First-principles data

* fragmentation pathway [SbFBr$_{2}$]⁺ → SbFBr + [Br]⁺ (gas phase): ωB97M-V//ωB97X-D3(BJ) (remark: not checked against measurements) dissociation energy at 0 K 4.39 eV
* the gas-phase dissociation SnMe2(NH2)2⁻ → SnMe(NH2)2 + CH3⁻: ωB97M-V//ωB97X-D3(BJ) (remark: not checked against measurements; the ion is at best metastable) dissociation energy at 0 K 2.41 eV
* gas-phase dissociation MoCl3(NCMe)⁺ → MoCl2(NCMe)⁺ (rearranged) + Cl, NCMe: acetonitrile: ωB97M-V//ωB97X-D3(BJ) (remark: not checked against measurements) dissociation energy at 0 K 3.47 eV
* unimolecular decomposition HfCl$_{4}$(PH$_{3}$)⁻ → PH$_{3}$ + HfCl$_{4}$⁻ in vacuum: ωB97M-V//ωB97X-D3(BJ) (remark: not checked against measurements) dissociation energy at 0 K 0.28 eV
* gas-phase dissociation Si(OMe)4⁺ → Si(OMe)3 + OCH3⁺ (rearranged): ωB97M-V//ωB97X-D3(BJ) (remark: not checked against measurements) dissociation energy at 0 K 2.90 eV
* the gas-phase dissociation Ni(C2Me2)(CO)2⁻ → Ni(C2Me2)(CO)⁻ + CO, C2Me2: 2-butyne: ωB97M-V//ωB97X-D3(BJ) (remark: not checked against measurements; the double hybrid and the other functionals disagree; more diffuse functions might bind the anion more; the ion is at best metastable) dissociation energy at 0 K 1.00 eV
* the gas-phase dissociation Te(SiMe3)⁺ → Te⁺ + SiMe3: ωB97M-V//ωB97X-D3(BJ) (remark: not checked against measurements) dissociation energy at 0 K 4.04 eV
* the gas-phase dissociation CoCl2(OMe2)⁺ → CoCl2⁺ + Me2O: ωB97M-V//ωB97X-D3(BJ) (remark: not checked against measurements) dissociation energy at 0 K 2.47 eV
* anion dissociation (AlH$_{2}$(NCO)⁻ → AlH(NCO) + H⁻, gas phase): ωB97M-V//ωB97X-D3(BJ) (remark: not checked against measurements) dissociation energy at 0 K 3.47 eV
* the gas-phase dissociation LaH(OMe)2⁺ (rearranged) → LaH(OMe) + OCH3⁺ (rearranged): ωB97M-V//ωB97X-D3(BJ) (remark: not checked against measurements) dissociation energy at 0 K 5.02 eV
* gas-phase dissociation InMe2(OSiH3)⁻ → InMe2 + SiH3O⁻: ωB97M-V//ωB97X-D3(BJ) (remark: not checked against measurements) dissociation energy at 0 K 1.88 eV
* gas-phase dissociation Mo(O2CH)2⁻ (rearranged) → Mo(O2CH) + O2CH⁻: ωB97M-V//ωB97X-D3(BJ) (remark: not checked against measurements; a ground state's spin is unsure) dissociation energy at 0 K 2.59 eV
* gas-phase dissociation Si(SiMe3)F2⁻ → Si(SiMe3)F + F⁻: ωB97M-V//ωB97X-D3(BJ) (remark: not checked against measurements) dissociation energy at 0 K 3.77 eV
* gas-phase elimination of atomic fluorine from SiF$_{2}$(NH$_{3}$)⁺ yielding SiF(NH$_{3}$)⁺: ωB97M-V//ωB97X-D3(BJ) (remark: not checked against measurements) dissociation energy at 0 K 4.20 eV
* gas-phase dissociation Pd(allyl)(OH)⁻ → Pd(allyl)⁻ (rearranged) + OH: ωB97M-V//ωB97X-D3(BJ) (remark: not checked against measurements) dissociation energy at 0 K 3.47 eV
* fragmentation pathway [GeHFCl$_{2}$]⁺ → GeHCl$_{2}$ + [F]⁺ (gas phase): ωB97M-V//ωB97X-D3(BJ) (remark: not checked against measurements) dissociation energy at 0 K 11.26 eV